DFT results

r2SCAN meta-GGA run on CePdIn₅ (P4/mmm, #123) finished: resistivity–mean free path product along the worst axis = 23.2 ×10⁻¹⁶ Ω m²
r2SCAN meta-GGA run on Cu6Si (R-3m) finished: resistivity–mean free path product along the worst axis = 9.54 ×10⁻¹⁶ Ω m²
r2SCAN meta-GGA run on Th2BeC2 (I4/mmm) finished: resistivity–mean free path product along the worst axis = 15.3 ×10⁻¹⁶ Ω m²
r2SCAN meta-GGA run on Hf₆NiGe₂ (P6̄2m, #189) finished: resistivity–mean free path product along the worst axis = 37.6 ×10⁻¹⁶ Ω m²
r2SCAN meta-GGA run on MnPd₃Ag (P2₁/m, #11) finished: resistivity–mean free path product along the worst axis = 20.5 ×10⁻¹⁶ Ω m²
r2SCAN meta-GGA run on TiV₂B₂ (P4/mbm, #127) finished: resistivity–mean free path product along the worst axis = 11.1 ×10⁻¹⁶ Ω m²
r2SCAN meta-GGA run on Pd14ZnAs (Amm2) finished: resistivity–mean free path product along the worst axis = 15.5 ×10⁻¹⁶ Ω m²
r2SCAN meta-GGA run on CuSb (Cmcm, #63) finished: resistivity–mean free path product along the worst axis = 44.0 ×10⁻¹⁶ Ω m²
r2SCAN meta-GGA run on Hf₂Ge (I4/mcm, #140) finished: resistivity–mean free path product along the worst axis = 30.5 ×10⁻¹⁶ Ω m²
r2SCAN meta-GGA run on Zr₆Al₂P (P6̄2m, #189) finished: resistivity–mean free path product along the worst axis = 32.0 ×10⁻¹⁶ Ω m²
r2SCAN meta-GGA run on Ti4CuC2S (P-6m2) finished: resistivity–mean free path product along the worst axis = 29.3 ×10⁻¹⁶ Ω m², degree of transport spin polarisation = -4 %
r2SCAN meta-GGA run on Sr₂Ni₄ZnAs₃ (P4̄m2, #115) finished: resistivity–mean free path product along the worst axis = 29.3 ×10⁻¹⁶ Ω m²